Computed values

Formula	Space group	Case	Method	Zn's acceptor level above the valence-band top [eV]	Defect's deepest level, from the nearer band edge [eV]
AlMgSbTe	Pmn21	zinc-for-aluminum substitution	r²SCAN+rVV10, against HSE06's band edges	0.39	0.39